First-principles data

Compound & Space group & Case & Method & Remark & DOS near EF (about ±0.4 eV) [states/eV per atom] \\
\hline
AgPtSr2As2 & P-6m2 & neutral platinum on the silver site, supercell of 24 atoms & BLYP & doubtful: the average over energy may be far from the value at the Fermi level itself, and can even change the other way & 0.382 \\
PtBaSb & P-6m2 & - & optB88-vdW & doubtful & 0.555 \\